Task: estimate the HSE06 result for interstitial Li in HfZrO4 (space group P21) (an ordered alloy) (remark: the carriers may be the host's own; a lower state may be missing; the host's gap may be too narrow; this method missed its lab check).
Answer: (+/0) defect level above the top of the valence band 5.11 eV and (+/0) defect level below the bottom of the conduction band 0.63 eV

Q: What does DD-r2SCAN give for a complex of a La-on-Hf substitution and an O monovacancy (LaHf–VO) in monoclinic HfO2 (space group P2_1/c, no. 14) (minimum-energy configuration at every charge state) (remark: not checked against measurements)?
A: The (0/-) defect level above the top of the valence band is 5.14 eV, the linear pressure coefficient of ε(0/-1) − E_VBM is 16 meV/GPa and the linear pressure coefficient of E_CBM − ε(0/-1) is -8 meV/GPa.

Q: What does r2SCAN give for a complex of an Al-on-Si substitution and a native C interstitial (Al_Si–C_i) in 4H-SiC (minimum-energy configuration at every charge state) (remark: not checked against measurements)?
A: The (0/-) defect level above the top of the valence band is 1.62 eV, the linear pressure coefficient of ε(0/-1) − E_VBM is 2 meV/GPa and the linear pressure coefficient of E_CBM − ε(0/-1) is 0 meV/GPa.

Q: What does DD-r2SCAN give for a complex of a C-on-N substitution and a P-on-Si substitution (CN–PSi) in sinoite (Si2N2O) (minimum-energy configuration at every charge state) (remark: its two charges lie on unlike sites or axes; not checked against measurements)?
A: The (+/0) defect level above the top of the valence band is 2.37 eV, the linear pressure coefficient of ε(+1/0) − E_VBM is 9 meV/GPa and the linear pressure coefficient of E_CBM − ε(+1/0) is 54 meV/GPa.